Q: What does r2SCAN+U give for DyCu3Mn4O12 in Im-3?
A: The magnetic moment at the copper sites with 4f moments omitted is -0.64 Bohr magnetons, the magnetic moment at the manganese sites with 4f moments omitted is 2.88 Bohr magnetons and the magnetic moment at the oxygen sites with 4f moments omitted is -0.10 Bohr magnetons.

Q: What does r2SCAN+rVV10 give for NaPdPSe4 in I4/mcm?
A: The energy spacing of the two uppermost valence bands is 0.49 eV.

Q: What does r2SCAN give for YNi3As2 in P-3m1?
A: The plasma frequency is 4.82 eV, the vF,rms is 4.95 ×10⁵ m/s, the λ × ρ0 is 10.8 ×10⁻¹⁶ Ω m², the smallest intraband plasma frequency is 4.25 eV, the maximum plasma energy ħω_p is 5.08 eV and the best-axis ρλ is 9.45 ×10⁻¹⁶ Ω m².

Q: What does r2SCAN give for Nb2Rh9Ga in P4/mmm?
A: The mean interband ε″ (800–2500 nm) is 52.

Task: estimate the r2SCAN result for CuZn5 in Pmma.
Answer: CIELAB lightness L* 87, CIELAB a* -1, yellowness (b*) -3 and CIELAB chroma 3

Task: estimate the r2SCAN result for InCr5Se8 in C2/m.
Answer: electron effective mass mn* (density of states) 1.4 m_0, conduction band effective density of states Nc at 300 K 4.3e+19 cm^-3, separation between the lowest conduction band and the next one of the same spin 0.05 eV, ΔE from CBM to opposite-spin CBM 0.56 eV, effective mass of holes 1.4 m_0 and hole DOS effective mass 1.6 m_0

Task: estimate the r2SCAN result for Pr8B7Cl7 in P-1.
Answer: resistivity–mean free path product along the worst axis 386 ×10⁻¹⁶ Ω m²

Task: estimate the r2SCAN+rVV10 result for Ca6CuN in C2/m.
Answer: magnitude of CQ(N) 0.190 MHz and highest N NQR frequency 0.179 MHz

Q: What does r2SCAN+U give for K2CoWO2(PO4)2 in P41212?
A: The ab-plane effective electron mass is 16 m_0 and the electron effective mass me* along the c direction is 14 m_0.

Q: What does r2SCAN give for Y3Mg3PtGe2 in P-62m?
A: The average Bader charge of Y is 1.61 e, the average Bader charge of Mg is 1.47 e, the average Bader charge of Pt is -4.06 e and the average Bader charge of Ge is -2.59 e.

Q: What does HSE06 give for ZnMnTi2O6 in R3?
A: The magnitude of the largest Mn magnetic moment within atomic spheres is 4.17 Bohr magnetons.

Task: estimate the r2SCAN+rVV10 result for Na8As2Te in Immm.
Answer: electron effective mass 0.14 m_0